First-principles data

Q: What does PBEsol on HSE06 geometries give for the F_O-Sc_Hf associate in monoclinic hafnium(IV) oxide in No. 14 (q = -1, S = 1/2, 3-fold coordinated O site with a mean Hf–O distance of 2.08 Å, approximate C1 symmetry)?
A: The net spin on all the F atoms is 0.01 electrons, the net spin on all the Hf atoms is 0.62 electrons, the net spin on all the O atoms is 0.36 electrons and the net spin on all the Sc atoms is 0.00 electrons.

Q: What does r2SCAN ΔSCF on r2SCAN+rVV10 geometries give for a Hf atom (in C6H18HfN3; bonded to 3 N, and to 3 N of the surface) of the adsorbed product of the step N-H* + Hf(NMe2)4 → N-Hf(NMe2)3* + HNMe2 on θ-TaN(0001), with a full layer of NH in the places of the next N (coverage 1.12 per nm²) (remark: not checked against measurements; an idealized termination; the program warned about the relaxation's electronic state; the slab is probably too thin, so it may be 0.4 eV off; the product may have lower forms; less sure for a transition metal in a compound)?
A: The core-level Hf 4f7/2 binding-energy shift (relative to Hf bonded to 4 N in gaseous Hf(NMe2)4, after adding the adsorbate-free surface's work function) is -2.17 eV, the initial-state part of the Hf 4f7/2 shift (relative to Hf bonded to 4 N in gaseous Hf(NMe2)4, after adding the adsorbate-free surface's work function) is -0.31 eV and the final-state (screening) part of the Hf 4f7/2 shift (relative to Hf bonded to 4 N in gaseous Hf(NMe2)4, after adding the adsorbate-free surface's work function) is -1.86 eV.

Q: What does DFT (PBEsol) give for the band of the wag of NH2 bonded to Hf and Si (mixed with the rock of NH2 bonded to Si; the 3rd highest in wavenumber of 4 such; one mode per cell) at the reacting site after the step N-H* + HfBr4 → N-HfBr3* + HBr on β-Si₃N₄(0001) with 6.0 NH₂/nm² and 6.0 NH/nm² (supercell cross-section 1.5 nm²) (remark: not checked against measurements; the product may have lower forms)?
A: The infrared intensity (per cell, field normal to the surface) is 55 km/mol.

Q: What does binary-encounter-Bethe (BEB) theory on G0W0 levels//ωB97X-D3(BJ) give for gaseous Mo(PhEt)2 (name: bis(ethylbenzene)molybdenum) (remark: not checked against measurements)?
A: The total electron-impact ionization cross section at 8 eV is 2.77 Å², the total electron-impact ionization cross section at 10 eV is 5.08 Å², the total electron-impact ionization cross section at 12 eV is 8.03 Å², the total electron-impact ionization cross section at 15 eV is 14.0 Å², the total electron-impact ionization cross section at 20 eV is 24.7 Å² and the total electron-impact ionization cross section at 30 eV is 39.4 Å².

Task: estimate the HSE06-D3(BJ)//r2SCAN+rVV10 result for the reaction Cd* + F* + SiBr4(g) → CdBr* + SiFBr3(g) at a top Cd atom (originally bonded to 7 F) on CdF₂ (111) (1.50 nm^2 surface supercell) (remark: not checked against measurements).
Answer: reaction energy of the ligand's uptake -1.62 eV

Q: What does r2SCAN with HSE06 band edges give for Mg_Al in ordered Ga₀.₂₅Al₀.₇₅P in No. 215 (ordered compound, μ_i set to the pure elements) (remark: not checked against measurements)?
A: The formation energy with Fermi level in mid gap is 0.77 eV and the most stable charge with Fermi level in mid gap is -1 e.

Task: estimate the harmonic transition-state theory on RPBE//rev-vdW-DF2 result for the reaction Si₂Cl₆* → 2 SiCl₃* on Si-terminated CoSi₂(111) precovered with 5.4 CH₂CHCH₂ per nm² (cell cross-section 1.12 nm^2) (remark: the surface itself rearranges; no saddle, and the path may rise further; may be too fast, as any rise to the separated fragments isn't counted; the reactant is unbound in this method, so this means little).
Answer: log10 of the forward rate constant in s⁻¹ (200 °C) -12.3, log10 of the forward rate constant in s⁻¹ (300 °C) -7.6 and log10 of the forward rate constant in s⁻¹ (400 °C) -4.3

Task: estimate the rev-vdW-DF2 result for the band of the bend of OH bonded to Si (mixed with the Si-O stretch of OH bonded to Si; motion of the slab's own bonds; the 3rd highest in wavenumber of 3 such; one mode per cell) at the reacting site after the step Hf-O-H* + ZnEt2 → Hf-O-ZnEt* + C2H6 (earlier: HfCl4 binds at O-H and loses Cl as HCl, then H2O replaces the grafted group's Cl with OH, releasing HCl (three times)) on α-cristobalite SiO2(101) with 4.9 single silanols per nm² (1.6 nm² cell) (remark: such values missed their lab check in r2SCAN+rVV10; the product may have lower forms).
Answer: harmonic wavenumber 871 cm-1

Task: estimate the LAK on r2SCAN geometries result for a Ga atom (bonded to 4 O; 3.16 Å from the defect) at an O vacancy with one H 2.9 Å away (charge -1; as H on metal; the missing O was bonded to 1 In, 1 Ga and 2 Zn; the metals nearest to the vacant site are Ga at 1.7 Å, In at 1.9 Å, Zn at 2.2 Å, Zn at 2.3 Å and In at 3.6 Å) in amorphous In-Ga-Zn oxide (In:Ga:Zn = 3:2:1) (remark: such values missed their lab check; a learned potential made the glass; it may ionize in a larger cell; metals trap two of the electrons, and in HSE06 such forms are almost never as stable as charge +1).
Answer: quadrupole coupling C_Q of ⁷¹Ga 8.4 MHz

Q: What does r2SCAN molecular dynamics give for one impact of a neutral 25 eV F atom on bare Si(100), with buckled dimers (p(2×2)) (incident along the normal, aimed at a point 0.1 Å from the highest Si atom, on a line that passes 0.10 Å from Si at the top and 1.82 Å from Si 1.4 Å below the top, slab at 0 K, depths below the host's highest atom, negative above it) (remark: the pseudopotentials make the closest collision's repulsion too low; the slab is thin for this impact; one trajectory, not a mean)?
A: The depth of the projectile (at 0.6 fs) is -3.31 Å, the depth of the projectile (at 4.4 fs) is -2.68 Å, the depth of the projectile (at 8.2 fs) is -2.05 Å, the depth of the projectile (at 11.8 fs) is -1.42 Å, the depth of the projectile (at 15.6 fs) is -0.94 Å and the depth of the projectile (at 21.2 fs) is -1.05 Å.

Task: estimate the r2SCAN on r2SCAN+rVV10 geometries result for an O atom (in OH; bonded to H, and to 2 La of the surface; accepting an H bond from O) of reacted H2O2 (split into 2 × OH (on La)) on bare hexagonal La₂O₃(0001) surface (θ = 0.83 nm⁻²) (remark: other products may be lower).
Answer: Bader charge of O (ground state) -1.34 e

Q: What does r2SCAN meta-GGA give for Ta,N-codoped polar orthorhombic Hf₀.₅Zr₀.₅O₂ (Pca2₁) with Ta on 12.5% of cation sites and N on 6.25% of anion sites (0 GPa, one Hf₁₄Zr₁₄Ta₄O₆₀N₄ quasirandom supercell, spatially uniform +P to −P switching, tetragonal pathway) (remark: not checked against measurements; the tetragonal structure is distorted)?
A: The switching barrier is 62.3 meV per formula unit, the energy of the reversed state relative to the start, with the dopants left in place is -0.2 meV per formula unit and the spontaneous polarization (half the charge switched along c) is 52.3 μC/cm².

Q: What does detailed balance with unit sticking on rev-vdW-DF2 give for adsorbed AlH₂Br on the Al-terminated ZrAl₃(110) slab in the D0₂₃ structure (remark: this method missed its lab check on binding energies)?
A: The log10 of the desorption rate constant in s⁻¹ (200 °C) is -5.5, the log10 of the desorption rate constant in s⁻¹ (300 °C) is -1.6 and the log10 of the desorption rate constant in s⁻¹ (400 °C) is 1.1.

Q: What does r2SCAN+rVV10 with PBEsol's Born charges and ε∞ give for NaCl-type MgO supercell (16 f.u.) with 1 Ga and 1 Li substituting for Mg (most stable configuration found, fully relaxed (zero stress), space group I4/mmm, a ≤ b ≤ c in pseudocubic setting, single domain, clamped, 0 K) (remark: this method missed its lab check; r2SCAN+rVV10 misses the rise in permittivity seen in real (Be,Mg)O films)?
A: The mean static permittivity is 10.2, the static permittivity along a is 10.3, the static permittivity along b is 10.3 and the static permittivity along c is 10.1.

Q: What does r2SCAN+rVV10 give for the etch step (*Ge)GeF3 + HF(g) + H2O(g) → *GeH + GeF4(g) + H2O(g) (HF breaking the last Ge-Ge back bond, with H2O as the proton's relay; once the site has reacted with 2 HF) on H-terminated Ge(111) (one H per surface Ge atom) (supercell cross-section 1.25 nm²) (remark: its k-points omit Γ, so the gap may be too wide; may include the relief of strain in an etched pit; other bonds change too; the product probably lies well above its usual form)?
A: The highest occupied level of the slab (after the step, with any gaseous product gone, relative to vacuum) is -4.65 eV and the lowest unoccupied level of the slab (after the step, with any gaseous product gone, relative to vacuum) is -3.21 eV.

Task: estimate the r2SCAN meta-GGA result for heavily Cd-doped InAlP₂ (P-4m2) with 6.25% substitution on the In sublattice (6.8×10²⁰ cm⁻³) (ordered alloy, neutral dopants in a periodic supercell, undoped r2SCAN lattice parameters, without SOC) (remark: the same calculation in HSE06 missed its lab check).
Answer: optical effective mass of the holes 0.687 m_e and unscreened plasma energy 1.17 eV

Q: What does r2SCAN meta-GGA give for the Si-F complex (substitutional Si and off-center substitutional F on two Ru sites) in Ru in No. 194 (separated by 2.91 Å, their lattice sites by 2.71 Å, 1 host atom adjacent to both, 3 Ru around F, 96-site supercell) (remark: this method missed its lab check on indium's pairs in Cu and Ag; may include binding to the vacancy beside F; the interaction reaches far, so further shells and periodic images may matter)?
A: The binding energy (positive if they attract) is 0.316 eV.

Task: estimate the rev-vdW-DF2 result for the decomposition Al(CH₃)₂Cl* → Al(CH₃)Cl* + CH₃* on CuAl(001) in its η2 phase (Al/Cu-terminated, axes b < c < a) (remark: this method puts whole depositions too far uphill).
Answer: reaction energy (each species adsorbed separately) -0.12 eV

Task: estimate the ωB97X-D3(BJ) result for the gas-phase protolysis Mo(CH2CHCH2)4 + HCOOH → Mo(CH2CHCH2)3(HCOO) + CH3CHCH2.
Answer: activation entropy at 298 K and 1 bar (from separated reactants, singlet path) -150.5 J/(mol K) and zero-point contribution to the activation enthalpy (from separated reactants, singlet path) -12.5 kJ/mol

Task: estimate the r2SCAN molecular dynamics result for the recoil ejection of H from the surface of initially bare Cu(111), then modified (added H: 1.5 per nm²) (kick along the outward normal to the H atom, which has 3 H-Cu bonds to the surface and is outermost, 0.66 nm² cell at 0 K, one trajectory after a recoil of 2.719 eV).
Answer: greatest force pulling the H back 1.91 eV/Å, rise of the H at the greatest force 0.89 Å, angle of its flight from the normal (as the H comes clear) 2 degrees, kinetic energy of its lateral motion (as the H comes clear) 0.00 eV, kinetic energy of the slab (as the H comes clear) 0.01 eV and largest displacement in the slab (as the H comes clear) 0.01 Å

Task: estimate the HSE06 on r2SCAN geometries result for an O atom (bonded to 2 In and 1 Zn; 3.13 Å from the defect) at an O vacancy holding one H (charge +1; as H on metal; the missing O was bonded to 3 In; nearest metals In at 2.1 Å, In at 2.2 Å, In at 2.6 Å, Ga at 2.7 Å and Ga at 3.2 Å) in amorphous oxide with a metal composition of In:Ga:Zn = 2:1:3 (remark: such values missed their lab check; a learned potential made the glass).
Answer: quadrupole coupling C_Q of ¹⁷O 3.31 MHz

Q: What does r2SCAN+rVV10 give for wurtzite GaN alloyed with Be and Hf at 16.7% and 16.7% of the cation sites, respectively (stress-free, single Ga₃₂Be₈Hf₈N₄₈ special quasirandom structure, collective polarization reversal through the hexagonal-BN-like intermediate) (remark: this method missed its lab check; real films switch at far lower fields)?
A: The intrinsic coercive field from the path's steepest slope (forward) is 25.5 MV/cm and the intrinsic coercive field from the path's steepest slope (backward) is 24.9 MV/cm.

Q: What does RPBE//rev-vdW-DF2 give for the reaction Cu(P(CH3)3)(acac)* → Cu(P(CH3)3)* + acac* on Al-terminated θ-CuAl2(001) precovered with 16.4 H per nm² (1.83 nm² cell, acac: acetylacetonate) (remark: the surface itself rearranges; a bond is so stretched that an adsorbate may be little more than its pieces; the layer rearranges into a higher form than its reference, and a lower one may exist; an adsorbed state may be short-lived; it may split as it lands; may include a further rebuilding of the surface; further bonds break past the saddle; the reactant is unbound in this method, so this means little)?
A: The activation barrier from the adsorbed reactant is 0.05 eV.

Q: What does DD-RSH-CAM give for Asᵢ in hafnium(IV) silicate (HfSiO₄) in No. 141 (remark: a lower state may be missing; this method missed its lab check)?
A: The transition level above valence band (+3/+1) is 4.84 eV, the transition level below conduction band (+3/+1) is 4.05 eV, the transition level above valence band (+1/-1) is 5.25 eV, the transition level below conduction band (+1/-1) is 3.64 eV, the transition level above valence band (-1/-3) is 6.25 eV and the transition level below conduction band (-1/-3) is 2.64 eV.